Compound & Space group & Case & Method & Remark & Result \\
\hline
gas-phase electron-impact dissociative ionization e + SnF(NH₂) → SnF⁺ + NH₂ + 2e & - & - & ωB97M-V//ωB97X-D3(BJ) & not checked against measurements & thermodynamic threshold energy at 0 K 10.56 eV \\
reaction Ta(N(CH3)2)* → Ta(CH3NCH2)* + H* on Si-terminated TaSi2(10-12) & - & - & rev-vdW-DF2 & this method missed its lab check; the barrier may be too low, as DFT didn't follow the whole path & transition-state energy relative to the adsorbed reactant 1.02 eV \\
niobium (Nb) & Im3̄m & freestanding 0.7-nm-thick (110)-oriented thin film, 3 atomic layers, 300 K, current along [001] & PBEsol on rescaled r2SCAN geometries & not checked against measurements & G_ball/W 16.2 G₀/nm; ballistic conductance normalised to cross-sectional area 1.81 ×10¹⁵ S/m²; ballistic conductance per area normalized to the bulk value 0.914; electrical conductivity normalized to the bulk value for the same constant relaxation time 0.894 \\
argutite (germanium dioxide) & - & indium at the germanium position (InGe), charge -1, no free-carrier scattering, averaged over directions & PBEsol (partly with r2SCAN force constants) + T-matrix and Boltzmann transport & the same calculation in r2SCAN missed its lab check on dopants that give free carriers; the defect's scattering is probably a little low & concentration of defects at which the phonon thermal conductivity at room temperature falls by 10% 3.4e+19 cm⁻³; concentration of defects at which the phonon thermal conductivity at room temperature falls by 50% 6.1e+20 cm⁻³ \\
the gas-phase silylation Ga(CH3)3 + SiH2Cl2 → Ga(SiHCl2)(CH3)2 + CH4 & - & - & ωB97X-D3(BJ) & - & r(Ga–C) of the reacting bond in the first reactant 1.97 Å; Mayer bond order of the first reactant's reacting gallium–carbon bond 1.03; Hirshfeld charge of Ga in the first reactant 0.52 e; H–Si bond length (reacting bond, second reactant) 1.47 Å; BO_Mayer(H–Si) of the reacting bond in reactant 2 0.94 \\
aqueous SiCl₂(OH)-Cl + OH⁻ reaction (Si-Cl bond broken) & - & 3 further explicit waters, etchant at 1 mol/L, associative path & ωB97M-V/SMD//B3LYP-D4 & this method missed its lab check & gas-phase electronic contribution to ΔG‡ at 25 °C 198.8 kJ mol⁻¹; continuum solvation component of the Gibbs free energy barrier at 25 °C -134.0 kJ mol⁻¹; zero-point energy contribution to the Gibbs free energy of activation at 25 °C -0.9 kJ mol⁻¹; thermal enthalpy part of the Gibbs energy barrier at 25 °C -3.3 kJ mol⁻¹; entropy correction (-TΔS) to the Gibbs activation energy at 25 °C 8.1 kJ mol⁻¹ \\
wurtzite-type Al₀.₇₅Sc₀.₂₅N with boron substituted on 8.33% of the cation sites & - & (0001) film at 0% biaxial strain, one quasi-random Al32Sc12B4N48 cell, single domain & r²SCAN & not checked against measurements & C11 303 GPa; C12 137 GPa; C13 121 GPa; C33 248 GPa; C44 101 GPa \\
bare GaAs(110) & - & C atom (bonded to H and 2 C; one of 3 alike) of intact adsorbed pyridine, coverage 0.74 per nm² & r2SCAN+rVV10 & - & carbon–hydrogen bond length 1.08 Å; shortest C-C bond distance 1.38 Å; largest bond length d(C–C) 1.39 Å; height h above the top non-H atom of the adsorbate-free slab 3.1 Å \\
initially unpassivated copper (111) surface with bromine adsorbed to an areal density of 13.7 atoms/nm² & - & reaction 1/2 Br2(g) → Br(surface), 0.66 nm² cell & rev-vdW-DF2//r2SCAN+rVV10 & r2SCAN+rVV10 missed its lab check; a rebuilt layer, which a real surface needn't reach & ΔE_r averaged over coverage from 0 to this value -1.15 eV; coverage-averaged reaction energy, 9.1 nm⁻² → this coverage -0.84 eV \\
OH on S's site in free-standing monolayer 1T-ZrS2 & - & - & dielectric-dependent range-separated hybrid r2SCAN & depends on the cell's size; such values missed their lab check & (0/1−) CTL above the VBM 2.50 eV; (0/1−) CTL below the CBM 0.36 eV; absolute (0/-1) transition level (vacuum level = 0) -5.01 eV \\
isolated neutral V–Au diatomic system & - & lowest electronic state found, relative to the separate atoms & scalar-relativistic CCSD(T) & not checked against measurements & V(r = 1.4 Å) 24.57 eV; V(r = 1.6 Å) 9.215 eV; V(r = 1.8 Å) 2.323 eV; V(r = 2 Å) -0.740 eV; V(r = 2.2 Å) -2.054 eV \\
TiN(111), with a full layer of NH in the places of the next N & - & reaction N-TiCl3* + NH3 → N-TiCl2(NH2)* + HCl (co-reactant's ligand exchange; following N-H* + TiCl4 → N-TiCl3* + HCl; the grafted Ti is bonded to one N and two NH of the surface), 0.93 nm² cell & transition-state theory on r2SCAN+rVV10 & this method missed its lab check on barriers; a lower path may exist; the products lie above the transition state & log10 of the surface reaction rate constant in s⁻¹, starting from the adsorbed state, at 300 °C 0.0; log10 of the surface reaction rate constant in s⁻¹, starting from the adsorbed state, at 400 °C 1.9 \\